{"compound": "CH₃CH₂I adsorbed on the Mo(110) surface at an ethylbenzene precoverage of 1.7 nm⁻²", "system": "1.75 nm² cell, PhEt: ethylbenzene", "method": "rev-vdW-DF2", "remark": "this method missed its lab check on clean surfaces; the search may have missed a lower arrangement of the layer; the clean surface's cell may differ in width", "shift in adsorption energy vs. the clean surface (positive if weaker) [eV]": 0.12}
{"compound": "adsorbed SiH₄ on the silicon-terminated (111) surface of C54-phase TiSi₂ already bearing 10.3 chlorine adatoms per square nanometer", "system": "1.36 nm² surface supercell", "method": "RPBE//rev-vdW-DF2", "remark": "the same calculation in rev-vdW-DF2 missed its lab check on clean surfaces; the surface itself rearranges; the layer rearranges into a lower form than its reference; a pose with a barely broken bond is lower; an adsorbed state may be short-lived; the layer has a lower arrangement that the search missed; may include a further rebuilding of the surface", "shift in adsorption energy vs. the clean surface (positive if weaker) [eV]": 0.03}
{"compound": "Rh(CH₂CHCH₂)₃ adsorbed on Rh(111) already carrying 3.8 I adatoms per square nanometre", "system": "1.57 nm² surface supercell", "method": "optB88-vdW//rev-vdW-DF2", "remark": "the same calculation in rev-vdW-DF2 missed its lab check on clean surfaces; it may split as it lands; it binds differently on the clean surface", "shift in adsorption energy vs. the clean surface (positive if weaker) [eV]": 0.55}
{"compound": "WCl6 adsorbed on Si-terminated tetragonal WSi2(112) precovered with 4.8 I per nm²", "system": "1.24 nm² cell", "method": "optB88-vdW//rev-vdW-DF2", "remark": "the same calculation in rev-vdW-DF2 missed its lab check on clean surfaces; the layer rearranges into a higher form than its reference, and a lower one may exist; an adsorbed state may be short-lived; it binds differently on the clean surface", "shift in adsorption energy vs. the clean surface (positive if weaker) [eV]": 1.79}
{"compound": "IrF₆ adsorbed on an IrSi(011) slab (axes b < a < c), Si-terminated and precovered with 7.6 Cl per nm²", "system": "1.57 nm² surface supercell", "method": "rev-vdW-DF2", "remark": "this method missed its lab check on clean surfaces; it may split as it lands", "shift in adsorption energy vs. the clean surface (positive if weaker) [eV]": 1.98}
{"compound": "HCO adsorbed on Ru(0001) precovered with 11.8 O per nm²", "system": "1.02 nm² cell", "method": "optB88-vdW//rev-vdW-DF2", "remark": "the same calculation in rev-vdW-DF2 missed its lab check on clean surfaces; an adsorbed state may be short-lived", "shift in adsorption energy vs. the clean surface (positive if weaker) [eV]": 0.78}
{"compound": "Cu(P(CH3)3)(acac) adsorbed on Al-terminated θ-CuAl2(001) precovered with 15.9 Al per nm²", "system": "1.83 nm² cell, acac: acetylacetonate", "method": "r2SCAN+rVV10//rev-vdW-DF2", "remark": "the same calculation in rev-vdW-DF2 missed its lab check on clean surfaces; an adsorbed state may be short-lived; a bond is so stretched that an adsorbate may be little more than its pieces; the clean surface was searched harder than the layer; it binds differently on the clean surface", "shift in adsorption energy vs. the clean surface (positive if weaker) [eV]": 0.74}
{"compound": "atomic O adsorbed on Ir(211) precovered with 1.6 (MeCp) per nm²", "system": "1.82 nm² cell", "method": "rev-vdW-DF2", "remark": "this method missed its lab check on clean surfaces; the clean surface's cell may differ in width", "shift in adsorption energy vs. the clean surface (positive if weaker) [eV]": -0.02}
{"compound": "SiH3N(CH3)2 adsorbed on Ni/Si-terminated NiSi(111) precovered with 1.3 iPr-amd per nm²", "system": "1.54 nm² cell, iPr-amd: N,N'-diisopropylacetamidinate", "method": "optB88-vdW//rev-vdW-DF2", "remark": "the same calculation in rev-vdW-DF2 missed its lab check on clean surfaces; an adsorbed state may be short-lived; it may split as it lands; the clean surface's cell may differ in width", "shift in adsorption energy vs. the clean surface (positive if weaker) [eV]": 0.53}
{"compound": "SiH2I adsorbed on Si-terminated CoSi2(111) precovered with 2.7 Me-amd per nm²", "system": "1.49 nm² cell, Me-amd: N,N'-dimethylacetamidinate", "method": "r2SCAN+rVV10//rev-vdW-DF2", "remark": "the same calculation in rev-vdW-DF2 missed its lab check on clean surfaces; an adsorbed state may be short-lived; the layer has a lower arrangement that the search missed; the clean surface's cell may differ in width", "shift in adsorption energy vs. the clean surface (positive if weaker) [eV]": -0.08}
{"compound": "AlH(CH₃)₂ adsorbed on F-precovered (15.0 nm⁻²) Al-terminated Al₃Ti(110)", "system": "1.4 nm² surface supercell", "method": "RPBE//rev-vdW-DF2", "remark": "the same calculation in rev-vdW-DF2 missed its lab check on clean surfaces; the surface itself rearranges; an adsorbed state may be short-lived; the layer has a lower arrangement that the search missed; may include a further rebuilding of the surface; it binds differently on the clean surface", "shift in adsorption energy vs. the clean surface (positive if weaker) [eV]": 0.65}
{"compound": "Al(C₂H₅)₃ adsorbed on Cl-precovered (7.2 nm⁻²) Al-terminated Al₃Ta(110)", "system": "1.4 nm² surface supercell", "method": "optB88-vdW//rev-vdW-DF2", "remark": "the same calculation in rev-vdW-DF2 missed its lab check on clean surfaces; the surface itself rearranges; the layer rearranges into a lower form than its reference; an adsorbed state may be short-lived; it may split as it lands; may include a further rebuilding of the surface; it binds differently on the clean surface", "shift in adsorption energy vs. the clean surface (positive if weaker) [eV]": 0.39}
{"compound": "Ni(CH₂CCH₂) adsorbate on delta-Ni₂Si(100) indexed with b < a < c, Ni termination, precovered with SiCl at 8.6 nm⁻²", "system": "1.05 nm² surface supercell", "method": "rev-vdW-DF2", "remark": "this method missed its lab check on clean surfaces; the layer has a lower arrangement that the search missed; it binds differently on the clean surface", "shift in adsorption energy vs. the clean surface (positive if weaker) [eV]": 2.52}
{"compound": "SiHCl₃ adsorbed on a Co/Si-terminated CoSi(100) slab already carrying 3.2 Me-amd per nm²", "system": "1.56 nm² cell, Me-amd: N,N'-dimethylacetamidinate", "method": "r2SCAN+rVV10//rev-vdW-DF2", "remark": "the same calculation in rev-vdW-DF2 missed its lab check on clean surfaces; a pose with a barely broken bond is lower; an adsorbed state may be short-lived; it may split as it lands; the layer has a lower arrangement that the search missed; the slab's lower magnetic state isn't used; the clean surface's cell may differ in width; it binds differently on the clean surface", "shift in adsorption energy vs. the clean surface (positive if weaker) [eV]": 0.67}
{"compound": "SiH3N(CH3)2 adsorbed on Si-terminated tetragonal MoSi2(112) precovered with 1.8 C6H6 per nm²", "system": "1.65 nm² cell", "method": "optB88-vdW//rev-vdW-DF2", "remark": "the same calculation in rev-vdW-DF2 missed its lab check on clean surfaces; an adsorbed state may be short-lived; the clean surface's cell may differ in width", "shift in adsorption energy vs. the clean surface (positive if weaker) [eV]": 0.43}
{"compound": "SiHI₂ adsorbed on Cl-precovered (9.1 nm⁻²) Si-terminated NbSi₂(10-12)", "system": "1.53 nm² surface supercell", "method": "optB88-vdW//rev-vdW-DF2", "remark": "the same calculation in rev-vdW-DF2 missed its lab check on clean surfaces; the surface itself rearranges; the layer rearranges into a higher form than its reference, and a lower one may exist; an adsorbed state may be short-lived; the layer has a lower arrangement that the search missed; the search may have missed a lower arrangement of the layer; may include a further rebuilding of the surface", "shift in adsorption energy vs. the clean surface (positive if weaker) [eV]": 0.93}